Computed values

La7GdO12 [I212121]; r²SCAN; μ_0M_s 0.23 T
CePd5Ge3 [Pnma]; r²SCAN; μ_0M_s 0.079 T; spin polarization at EF 10 %
SrAlPuO₆ [P3̄1c]; r2SCAN+U; μ_0M_s 0.092 T
Na₂CaEuF₈ [I4̄m2]; r²SCAN; μ_0M_s 0.37 T
V₅S₈ [P1̄]; r²SCAN; μ_0M_s 0.090 T; spin polarization at EF 42 %
Y₂Ga [Pnma]; r²SCAN; μ_0M_s 0.15 T; spin polarization at EF 89 %
Cu₂FeBr₆ [C2/c]; r2SCAN+U+rVV10; μ_0M_s 0.19 T; spin polarization at EF 100 %
Cu₃O₂(AsF₆) [C2/m]; r2SCAN+U+rVV10; μ_0M_s 0.15 T; spin polarization at EF -100 %
C₁₀H₂₆Co₃N₄O₂₀P₄ [P1̄]; r2SCAN+U+rVV10; μ_0M_s 0.060 T
Hf₃MoFe₈ [R3m]; r²SCAN; μ_0M_s 1.16 T; spin polarization at EF 7 %
KUSe₂Cl [P2₁/m]; r2SCAN+rVV10; μ_0M_s 0.15 T; spin polarization at EF 100 %
Ni₅Ru [Pmmn]; r²SCAN; μ_0M_s 0.98 T; spin polarization at EF -54 %